First-principles data

At the HSE06 level, an O vacancy with 2 H atoms added near the interface between orthorhombic HfO₂(100) and amorphous SiO₂ (in o-HfO₂, 0.3 Å away from interface 1) (remark: one site in one model; this method missed its lab check) shows an isotropic Si-29 hyperfine coupling of the atom with the most spin (charge state +1) of -432.6 MHz.
According to r²SCAN, an added Hf atom in a-Ti₃₅Al₁₅N₅₀ (inserted into the largest voids, then relaxed, average over sites) (remark: a learned potential made the glass) has a Bader charge of Hf (at rest) of 2.19 e, a Bader volume of Hf (at rest) of 11.8 Å³, a magnetic moment of Hf (at rest) of 0 μB and a distance from Hf to its nearest atom (at rest) of 2.09 Å.
At the r²SCAN level, P on Si's site next to Y on Zr's site in ZrSiO4 (I41/amd) (charge 0, C2v symmetry) shows a mean distance from P to 4 O neighbours (for the defect's P) of 1.536 Å and a net spin moment of 0 μB.
At the G0W0@ωB97X-D3(BJ)//ωB97X-D3(BJ) level, gaseous RhH3 (name: rhodium trihydride) (remark: not checked against measurements) shows a binding energy of occupied level 1 (counted from the highest, with levels of like energy grouped) of 9.3 eV, a binding energy of occupied level 2 (counted from the highest, with levels of like energy grouped) of 11.9 eV and a binding energy of occupied level 3 (counted from the highest, with levels of like energy grouped) of 12.1 eV.
At the DD-PBE0 on HSE06 geometries level, the (Ta_Hf–N_O) defect complex in HfZrO₄ (Pc) (polar orthorhombic phase, Hf and Zr in alternate (001) planes, charge -1, spin 1/2, on the O site with 2 Hf and 2 Zr at a mean 2.19 Å, about C1 symmetry, nucleus: Ta with 1 N at 2.03 Å and 6 O at 2.06 to 2.35 Å, part of the defect and with the most spin) (remark: transition-metal guests' couplings missed their lab check; much of the isotropic part may be the PAW potential's error; the PAW potential made test molecules' isotropic parts too large; the orbital term is left out, and may be large; the isotropic part lacks core polarization) shows an isotropic ¹⁸¹Ta hyperfine coupling a of -474 MHz.
At the ωB97M-V/SMD//B3LYP-D4 with no outer waters level, the formation of [Pt(C₃H₄N₂)₂(H₂O)₂]²⁺ from [Pt(C₃H₄N₂)(H₂O)₃]²⁺ and C₃H₄N₂ in aqueous solution with release of H₂O (ligand, in any protonation state: imidazole) (remark: this method missed its lab check; the method's mean absolute error on like measurements is 9.3 log units) shows a log10 of the binding constant at 25 °C of 15.0 and a standard Gibbs energy of reaction at 25 °C of -85.4 kJ/mol.
According to rev-vdW-DF2//r2SCAN+rVV10, the etch reaction MgCl2(s) + 2 Hdmae(g) → Mg(dmae)2(g) + 2 HCl(g) (dmae = 2-dimethylaminoethoxide) of solid MgCl₂ (R-3m) (remark: only r2SCAN+rVV10 has a lab check's verdict) has an overall reaction energy per atom removed of 2.67 eV.
At the RPBE//rev-vdW-DF2 level, SiH₃N(CH₃)₂ adsorbed on the (010) surface of ScSi with mixed Sc/Si termination (lattice parameters c < a < b) (remark: the same calculation in rev-vdW-DF2 missed its lab check; some starts fell apart, so it may be short-lived) shows an adsorption energy (negative if bound) of -0.61 eV and a formation energy (against CH4(g), NH3(g), SiH4(g) and H2(g)) of 1.52 eV.
At the r2SCAN ΔSCF on r2SCAN+rVV10 geometries level, a C atom (in C5H15N2O3Sn; bonded to 3 H and O) of the adsorbed product of the step O-SnMe(NMe2)2* + O3 → O-Sn(NMe2)2(OOOMe)* (earlier: SnMe(NMe2)3 binds at O-H and loses NMe2 as HNMe2) on α-cristobalite SiO₂(101) surface with 4.9 single silanol groups per nm² (surface coverage 0.61 nm⁻²) (remark: not checked against measurements; the product may have lower forms) shows a core-level C 1s binding-energy shift (relative to C bonded to 3 H and Sn in gaseous SnMe(NMe2)3) of 2.03 eV, an initial-state part of the C 1s shift (relative to C bonded to 3 H and Sn in gaseous SnMe(NMe2)3) of 1.87 eV and a final-state (screening) part of the C 1s shift (relative to C bonded to 3 H and Sn in gaseous SnMe(NMe2)3) of 0.16 eV.
According to r2SCAN-D4/SMD//B3LYP-D4 with no outer waters, the aqueous conversion of [Fe(C2H5O7P2)(H2O)4]⁻ (octahedral, quintet, ligand bound by 2 phosphoryl O, protonated at alcohol O and phosphoryl O) to [Fe(C2H5O7P2)(H2O)3]⁻ (trigonal bipyramidal, quintet, ligand bound by 2 phosphoryl O, protonated at alcohol O and phosphoryl O) (balanced by liquid water; ligand, in any protonation state: 1-hydroxyethane-1,1-diphosphonate) (remark: not checked against measurements) has a standard Gibbs energy change at 25 °C of 19.6 kJ/mol.
At the HSE06 on r2SCAN geometries level, an added W atom in a-Ta₃N₅ (Fermi level at the middle of the band gap) (remark: not checked against measurements; a learned potential made the glass) shows a most stable charge state of 6 e.
At the G0W0@ωB97X-D3(BJ)//ωB97X-D3(BJ) level, gaseous InMe(SMe) (name: (methanethiolato)(methyl)indium) (remark: not checked against measurements) shows a binding energy of occupied level 1 (counted from the highest, with levels of like energy grouped) of 7.4 eV, a binding energy of occupied level 2 (counted from the highest, with levels of like energy grouped) of 8.8 eV, a binding energy of occupied level 3 (counted from the highest, with levels of like energy grouped) of 9.1 eV, a binding energy of occupied level 4 (counted from the highest, with levels of like energy grouped) of 9.7 eV, a binding energy of occupied level 5 (counted from the highest, with levels of like energy grouped) of 11.3 eV and a binding energy of occupied level 6 (counted from the highest, with levels of like energy grouped) of 11.8 eV.
At the r2SCAN+rVV10 level, P21/c ZrO₂ with 12.5% of the cations replaced by Sc and 6.25% by W (zero external stress, random alloy modelled by one Zr₂₆Sc₄W₂O₆₄ SQS) shows a density of 5.928 g/cm³ and an effective polar phonon frequency of 344 cm-1.
At the HISS level, an O vacancy in amorphous In-Ga-Zn oxide (In:Ga:Zn = 3:2:1) (174-atom sample no. 3) (remark: a learned potential made the glass; not checked against measurements) shows a transition level below conduction band (+2/0, between each charge's most stable site) of -0.09 eV.
At the transition-state theory on rev-vdW-DF2//r2SCAN+rVV10 level, the reaction C2H5* + H* → C2H6(g) (recombinative desorption) at a threefold atom at the trench's edge and the dimer atom that it bears (In-C2H5 and As-H) on otherwise clean InAs(001)-β2(2×4) (2.96 nm² cell) (remark: r2SCAN+rVV10 missed its lab check on barriers; a higher saddle may lie on the way) shows a log10 of the rate constant of crossing the barrier in s⁻¹ (400 °C) of 2.2, a log10 of the rate constant of crossing the barrier in s⁻¹ (550 °C) of 4.2 and a log10 of the rate constant of crossing the barrier in s⁻¹ (700 °C) of 5.5.
According to HSE06, the (Mg_In–Ga_In) defect complex in cubic In₂O₃ (charge 0, spin 1/2, on the In site with 6 O at a mean 2.18 Å and the In site with 6 O at a mean 2.19 Å, about C1 symmetry, nucleus: In with 6 O at 2.18 to 2.20 Å, 3.78 Å from the atom with the most spin) (remark: a lower, rearranged state exists; the isotropic part lacks core polarization) has a principal ¹¹⁵In hyperfine value (smallest in size) of -26.0 MHz, a principal ¹¹⁵In hyperfine value (middle in size) of -26.1 MHz and a principal ¹¹⁵In hyperfine value (largest in size) of -27.6 MHz.
At the r2SCAN+rVV10//rev-vdW-DF2 level, MoBr₄(ads) → MoBr₃(ads) + Br(ads) on Si-terminated Mo₅Si₃(110) (remark: this method puts whole depositions too far uphill) shows a reaction energy (each species adsorbed separately) of -2.31 eV.
At the r²SCAN level, ZrO₂:Ho (6.25 cat%) in the monoclinic P21/c phase with compensating V_O on 1.56% of sites (zero external stress, random alloy modelled by one Zr₃₀Ho₂O₆₃ SQS) (remark: not checked against measurements) shows a mean optical permittivity of 4.76.
At the r2SCAN on HSE06 geometries level, Tc substituting for Hf in monoclinic HfO2 (P21/c, monoclinic) (charge 0, spin 3/2, about C1 symmetry, nucleus: O with 3 Hf at 2.07 to 2.13 Å, 2.71 Å from the atom with the most spin) shows a quadrupole coupling eQVzz/h of ¹⁷O of 1.61 MHz and a net spin on the atom (in its Voronoi cell) of 0.042 electrons.
At the r2SCAN ΔSCF level, a Zn atom (with a share of the trapped electrons; neighbours O at 1.95 and 1.96 Å; nearest metal In at 2.72 Å; 1.53 Å from the defect) at an O vacancy with one H 3.5 Å away (charge -1; as H on metal; the missing O was bonded to 1 In and 3 Zn; the metals nearest to the vacant site are Zn at 1.5 Å, Zn at 2.0 Å, Zn at 2.1 Å, In at 2.1 Å and In at 3.5 Å) in In-Zn-O in the amorphous phase (In:Zn at. ratio 1:3) (remark: not checked against measurements; a learned potential made the glass; it may ionize in a larger cell; metals trap two of the electrons, and in HSE06 such forms are almost never as stable as charge +1; without the cell's charged background, about 0.2 eV higher per unit of positive charge) shows a core-level Zn 2p binding-energy shift (relative to its element's mean in the defect-free film) of 0.26 eV.
According to HSE06 on r2SCAN geometries, 4H-SiC (P63mc) with O on 1.56% of the Si sites (7.6×10²⁰ cm⁻³) (periodic array of neutral dopants, site beside 4 C (hexagonal), at the undoped r2SCAN lattice, site symmetry m, no spin-orbit coupling) (remark: not checked against measurements; another form is close in energy, and other methods may prefer it) has a band velocity relative to the undoped band's (corrected for the array's band folding, conduction band, at the level that one electron per dopant would reach) of 0.99, a spectral weight kept by the unfolded band (conduction band, at the level that one electron per dopant would reach) of 81 %, a share of the band on O (conduction band, at the level that one electron per dopant would reach) of 0.9 % and a share of the band on the replaced atom before doping (conduction band, at the level that one electron per dopant would reach) of 1.1 %.
At the rev-vdW-DF2 level, S-In-In-Se-Se-In-In-S (bottom to top) In₂SSe bilayer of GaSe-type layers in AbbA BaaB stacking (stacking notation starts at the bottom, capitals mark anions) (remark: not checked against measurements) shows a valence band maximum relative to the vacuum above of -6.181 eV and a conduction band minimum relative to the vacuum above of -5.105 eV.
According to r2SCAN+rVV10, Ni_6 supported on non-terminated Si(100) with a p(2×2) buckled-dimer structure (most stable of the structures adsorbed flat) (remark: may include a change of the surface itself; an atom lies within the surface; the lowest form lies wholly beneath the top layer; the flat form isn't level) has a shortest Ni-Ni distance within the cluster of 2.46 Å, a shortest distance to a surface Si atom of 2.24 Å, a net Bader charge on the cluster of -2.11 e, a net Hirshfeld spin moment on the cluster of 0.0 μB and an adhesion energy against the free cluster frozen in this shape (positive if bound) of 20.73 eV.
At the GGA-PBEsol level, Os_Ta at the 1/2⟨111⟩ edge dislocation in Ta (Im3̄m) (Burgers vector b = 1/2⟨111⟩, ξ = ⟨112⟩, glide on (110), linear defect density of 1 per 8.0 Å) shows a distance from Os to its nearest atom (at the core) of 2.52 Å, a Löwdin charge of Os (at the core) of 0.25 e, a distance of its best site from the core's centre of 1.9 Å and an excess Voronoi volume of its best site in the clean core of -3.3 %.
According to ωB97M-V with measured sublimation enthalpies and rev-vdW-DF2's formation energy of the solid, the reaction 3 Al(CH3CH(CH2)CH3)3(g) + Cu(acac)2(g) → CuAl(s) + 2 Al(CH3CH(CH2)CH3)2(acac)(g) + 5 CH3C(CH2)CH3(g) + 5/2 H2(g) (acac: acetylacetonate) (remark: this method missed its lab check) has a reaction enthalpy at 298 K of -2.17 eV.
According to PBE0-D3(BJ)/SMD//B3LYP-D4, OH⁻-mediated In–As bond scission in the InAs model cluster In(OH)₂(H₂O)-AsH₂ in water (1 further explicit water, etchant at 1 mol/L, an alternative to the lowest path found, hydrolysis) (remark: this method missed its lab check; the metal has fewer neighbors than in many solids, so may react far more easily than its film; the metal may hold too few waters; with so few waters the barrier may be far off; ωB97M-V's barriers on metals are below measured ones) has a Gibbs energy barrier at 25 °C (largest rise from the reactants or any minimum reached first) of 109.7 kJ/mol.
At the HSE06 level, F on N's site next to P on N's site in wurtzite GaN (P63mc) (charge +1, spin 1/2, about C1 symmetry, nucleus: Ga with 3 N at 1.91 to 1.94 Å, 2.96 Å from the atom with the most spin) (remark: this charge is never the stable one; the isotropic part lacks core polarization) shows an isotropic ⁶⁹Ga hyperfine coupling a of 356 MHz and an axial ⁶⁹Ga hyperfine coupling b (A∥ = a + 2b) of 40.1 MHz.
According to PBEsol on HSE06 geometries, the (Li_Mg–Li_Mg) defect complex in rock salt MgO (charge -1, spin 1/2, about C2v symmetry, nucleus: O with 4 Mg at 2.09 to 2.13 Å and 2 Li at 2.33 to 2.34 Å, with the most spin) (remark: HSE06, which gave the structure, may spread the hole too far) has an isotropic ¹⁷O hyperfine coupling a of -16.5 MHz, an axial ¹⁷O hyperfine coupling b (A∥ = a + 2b) of -61.3 MHz, a quadrupole coupling eQVzz/h of ¹⁷O of -7.57 MHz and a net spin on the atom (in its Voronoi cell) of 0.416 electrons.
At the optB88-vdW//rev-vdW-DF2 level, the reaction CH2CHCH2* → CH2CHCH* + H* on Pt(111) (remark: not checked against measurements) shows a reaction energy (each species adsorbed separately) of 0.25 eV.
According to r2SCAN+rVV10, the etch step HF(g) → F (on 1 Y) + H (on 1 O) (HF splitting its H-F bond, starting over Y and O) on hydroxylated bixbyite Y2O3(111), with 3.1 bridging OH per nm² (periodic surface cell, 1.94 nm² in area) (remark: not checked against measurements) has a reaction energy (from the separated reactants to the product) of -1.98 eV.
According to ωB97M-V/SMD//B3LYP-D4 with 12 explicit outer waters, the acid dissociation [Fe(C₂H₆O₇P₂)(H₂O)₄] ⇌ [Fe(C₂H₅O₇P₂)(H₂O)₄]⁻ + H⁺ in water (ligand, in any protonation state: 1-hydroxyethane-1,1-diphosphonate) (remark: this method missed its lab check; the method's mean absolute error on like measurements is 1.6 log units) has a pKa at 25 °C of 4.4 and a standard Gibbs energy of reaction at 25 °C of 24.8 kJ/mol.
At the HSE06 on r2SCAN geometries level, a Ga atom (bonded to 4 O; to 5 O without the defect; 2.06 Å from the defect) at an O vacancy (charge +2; the missing O was bonded to 2 In and 1 Ga; nearest metals In at 2.0 Å, Ga at 2.1 Å, In at 2.7 Å, Zn at 3.1 Å and Ga at 3.1 Å) in non-crystalline In–Ga–Zn oxide with [In]:[Ga]:[Zn] = 4:1:1 (remark: such values missed their lab check; a learned potential made the glass) shows a quadrupole coupling C_Q of ⁷¹Ga of 10.4 MHz.